First-principles data

Ta3Ru4Cu in Pmmm / GGA-PBEsol / Debye temperature ΘD from the average sound velocity 346.2 K
trigonal In3GaNAs3 in P3m1 / GGA-PBEsol / Debye temperature ΘD from the average sound velocity 254.2 K